Computed values

We ran DD-RSH-CAM on interstitial Ag in ScAl7N8 (Cm) (an ordered alloy) (remark: a lower state may be missing; not converged with the cell's size; less sure for a partly filled d or f shell; a charge may not be stable; this method missed its lab check) and found that its double acceptor level (-/2-) above E_v is 5.97 eV and its double acceptor level (-/2-) below E_c is 0.03 eV.

We ran HSE06 on S_{Si}–Au_{Si} in silicon (charge-state-specific ground-state geometry) (remark: the spin is unsure) and found that its donor level (+/0) above E_v is 0.53 eV, its ∂(ε(+1/0) − E_VBM)/∂P is -4 meV/GPa and its pressure derivative of the (+1/0) level depth below the conduction-band minimum is -14 meV/GPa.

When the point defect Br_{S} in cubic zinc sulphide is calculated with HSE06 + a hydrogenic model with r2SCAN's band mass (remark: the host's gap may be too narrow; this method missed its lab check), the donor level (+/0) above E_v is 3.34 eV and the donor level (+/0) below E_c is 0.04 eV.

We ran HSE06 on F on O's site next to Lu on Hf's site in monoclinic HfO2 (P21/c) (on the O site with 3 Hf neighbours at a mean 2.08 Å, net spin 0 μB at charge 0 and 1 μB at charge -1) (remark: depends on the cell's size) and found that its acceptor level (0/-) above E_v is 5.66 eV and its acceptor level (0/-) below E_c is 0.05 eV.

We ran HSE06 + a hydrogenic model with r2SCAN's band mass on the point defect Mg_{Bi} in BiSbTe3 (P2/m, no. 10) (ordered phase of the alloy) (remark: an unsure finite-size correction; spin-orbit coupling matters here, and is left out; this method missed its lab check) and found that its acceptor level (0/-) above E_v is 0.00 eV and its acceptor level (0/-) below E_c is 0.63 eV.

We ran PBEsol on r2SCAN geometries on In interstitial in a-HfO2 (averaged over the lowest-energy site in each cell) (remark: not checked against measurements; a learned potential made the glass; charge or spin leaves the guest in some cells) and found that its donor level (+/0) above E_v is 3.35 eV.

We ran HSE06 on K on B's site in Al7BN8 (Cm) (an ordered alloy) (remark: not converged with the cell's size; the host's gap may be too narrow) and found that its double acceptor level (-/2-) above E_v is 1.41 eV and its double acceptor level (-/2-) below E_c is 3.64 eV.

We ran HISS on the point defect Cr_{Ti} in anatase titanium dioxide (I4_1/amd, no. 141) (total magnetic moment 1 μB for q = +3 and 2 μB for q = +2) (remark: the same atoms are lower as another defect; the spin is unsure; the host itself traps this carrier about as well; this method missed its lab check) and found that its triple donor level (3+/2+) above E_v is 0.59 eV and its triple donor level (3+/2+) below E_c is 3.88 eV.

When Cr dissolved interstitially in a-SiCN:H with 39% H (averaged over the lowest-energy site in each cell) is calculated with HSE06 on r2SCAN geometries (remark: not checked against measurements; the glass is a bond-switching model; inside a band), the triple donor level (3+/2+) above E_v is -0.62 eV.

We ran r2SCAN+rVV10 on Hf_B in free-standing monolayer h-BN (remark: such values missed their lab check) and found that its donor level (+/0) above E_v is 1.40 eV and its ε(+1/0) − E_vac is -4.64 eV.

When the point defect Si_{i} in cadmium telluride is calculated with r2SCAN+rVV10 with HSE06 band edges (remark: a charge may not be stable; a lower state may be missing; the guest may have taken a host atom's site; spin-orbit coupling matters here, and is left out; an unsure finite-size correction), the transition level (4+/2+) above E_v is 0.03 eV and the transition level (4+/2+) below E_c is 1.54 eV.

When the point defect La_{Hf} in HZO (P2_1, no. 4) (ordered phase of the alloy) is calculated with DD-RSH-CAM (remark: less sure for a partly filled d or f shell; this method missed its lab check), the transition level (+/-) above E_v is 1.62 eV.

We ran DD-RSH-CAM on the point defect Re_{Zr} in PZT 50/50 (R3m, no. 160) (remark: spin-orbit coupling matters here, and is left out; less sure for a partly filled d or f shell) and found that its double acceptor level (-/2-) above E_v is 3.80 eV and its double acceptor level (-/2-) below E_c is 0.62 eV.

We ran HSE06 on the point defect H_{As} in Al2SbAs (P-4m2, no. 115) (ordered phase of the alloy) (remark: spin-orbit coupling matters here, and is left out; a charge may not be stable) and found that its transition level (0/2-) above E_v is 1.29 eV and its transition level (0/2-) below E_c is 0.05 eV.

When the point defect Ti_{i} in cubic lanthana (Ia-3, no. 206) is calculated with r2SCAN with HSE06 band edges (remark: a lower state may be missing; less sure for a partly filled d or f shell; r2SCAN misplaces the host's 4f levels; an unsure finite-size correction; the host's gap may be too narrow), the transition level (4+/3+) above E_v is 3.04 eV and the transition level (4+/3+) below E_c is 1.88 eV.

We ran r2SCAN+rVV10 on r2SCAN geometries on an extra Al atom in amorphous La2Hf2O7 (mean over cells' lowest sites) (remark: not checked against measurements; a learned potential made the glass; charge or spin leaves the guest in some cells; a charge between them is left out, as it didn't stay on the guest) and found that its transition level (3+/+) above E_v is 3.55 eV.

When silver adatom on free-standing single-layer 1T-HfS2 is calculated with r2SCAN+rVV10 + SOC (remark: a shallow level, mostly set by the cell's size; depends on the cell's size; such values missed their lab check), the donor level (+/0) above E_v is 1.34 eV, the donor level (+/0) below E_c is 0.22 eV and the ε(+1/0) − E_vac is -5.30 eV.

When H_{i}–Al_{C} in cubic diamond (carbon) (total magnetic moment 0 μB for q = 0 and 1 μB for q = -1) is calculated with r2SCAN (remark: the pair isn't bound at some charges; this method missed its lab check), the acceptor level (0/-) above E_v is 3.70 eV and the acceptor level (0/-) below E_c is 0.66 eV.

When the point defect Zn_{Ga} in GaAl3P4 (P-43m, no. 215) (ordered phase of the alloy) is calculated with DD-RSH-CAM (remark: not converged with the cell's size; this method missed its lab check), the acceptor level (0/-) above E_v is 0.15 eV and the acceptor level (0/-) below E_c is 2.31 eV.

When Sb on Ga's site in β-Ga2O3 (C2/m) (on the Ga site with 6 O neighbours at a mean 2.00 Å, net spin 0 μB at charge +2 and 1 μB at charge +1) is calculated with r2SCAN (remark: one charge is never the lowest (negative U); this method missed its lab check), the double donor level (2+/+) above E_v is 2.80 eV and the double donor level (2+/+) below E_c is 0.23 eV.

When Bi on Si's site in Si2CN4 (Aea2) is calculated with r2SCAN with HSE06 band edges (remark: spin-orbit coupling matters here, and is left out; a charge may not be stable; an unsure finite-size correction; the carriers may be the host's own; the host's gap may be too narrow; this method missed its lab check), the triple acceptor level (2-/3-) above E_v is 5.74 eV and the triple acceptor level (2-/3-) below E_c is 0.03 eV.

We ran HISS on Ca on Ga's site next to Cd on Ga's site in wurtzite GaN (P63mc) (net spin 0 μB at charge 0 and 1 μB at charge -1) (remark: the spin is unsure; may be a broken-symmetry spin state; this method missed its lab check) and found that its acceptor level (0/-) above E_v is 0.75 eV and its acceptor level (0/-) below E_c is 3.31 eV.

When the point defect Ni_{i} in sapphire (aluminum oxide) (total magnetic moment 1 μB for q = -1 and 0 μB for q = -2) is calculated with DD-r2SCAN (remark: one charge is never the lowest (negative U)), the double acceptor level (-/2-) above E_v is 7.94 eV and the double acceptor level (-/2-) below E_c is 2.21 eV.

We ran HSE06 on Se on O's site in α-TeO2 (P41212) (remark: the host's gap may be too narrow) and found that its transition level (2+/0) above E_v is 1.41 eV, its transition level (2+/0) below E_c is 2.78 eV, its transition level (0/2-) above E_v is 3.22 eV and its transition level (0/2-) below E_c is 0.97 eV.

We ran PBEsol on r2SCAN geometries on Rh interstitial in a-Si4O5N2 (averaged over the lowest-energy site in each cell) (remark: not checked against measurements; a learned potential made the glass; an electronic state is unsure; inside a band) and found that its triple donor level (3+/2+) above E_v is -1.35 eV.

We ran DD-PBE0 on r2SCAN geometries on an extra Ni atom in amorphous GeSe (mean over cells' lowest sites) (remark: not checked against measurements; a learned potential made the glass) and found that its acceptor level (0/-) above E_v is 0.97 eV.

We ran PBEsol on r2SCAN geometries on an extra Co atom in amorphous AlN (mean over cells' lowest sites) (remark: not checked against measurements; a learned potential made the glass; an electronic state is unsure; charge or spin leaves the guest in some cells; inside a band) and found that its triple donor level (3+/2+) above E_v is -0.40 eV.

When W interstitial in a-Si4O5N2 (averaged over the lowest-energy site in each cell) is calculated with HSE06 on r2SCAN geometries (remark: not checked against measurements; a learned potential made the glass), the triple donor level (3+/2+) above E_v is 0.61 eV, the double donor level (2+/+) above E_v is 1.62 eV and the donor level (+/0) above E_v is 2.46 eV.

When Ir on Al's site in zinc-blende AlP (F-43m) is calculated with DD-RSH-CAM (remark: spin-orbit coupling matters here, and is left out; less sure for a partly filled d or f shell), the double donor level (2+/+) above E_v is 0.43 eV, the double donor level (2+/+) below E_c is 2.06 eV, the donor level (+/0) above E_v is 1.08 eV, the donor level (+/0) below E_c is 1.41 eV, the acceptor level (0/-) above E_v is 1.63 eV and the acceptor level (0/-) below E_c is 0.86 eV.

When Nb on Si's site in zinc-blende SiGe (F-43m) (an ordered alloy, in its lowest form at each charge) is calculated with HSE06 (remark: not checked against measurements), the acceptor level (0/-) above E_v is 0.45 eV, the ∂(ε(0/-1) − E_VBM)/∂P is 4 meV/GPa and the pressure derivative of the (0/-1) level depth below the conduction-band minimum is -22 meV/GPa.

When Ti on Si's site next to a vacancy of Si in 4H-SiC (P63mc) (on the hexagonal site of Si and the quasi-cubic site of Si, net spin 3 μB at charge -1 and 2 μB at charge -2) is calculated with DD-r2SCAN (remark: the same atoms are lower as another defect; the spin is unsure), the double acceptor level (-/2-) above E_v is 2.32 eV and the double acceptor level (-/2-) below E_c is 1.18 eV.

When B_{Si}–Al_{Si} in β-silicon nitride (charge-state-specific ground-state geometry) is calculated with r2SCAN (remark: the pair may not be bound; not checked against measurements), the double acceptor level (-/2-) above E_v is 1.21 eV, the ∂(ε(-1/-2) − E_VBM)/∂P is 2 meV/GPa and the pressure derivative of the (-1/-2) level depth below the conduction-band minimum is 12 meV/GPa.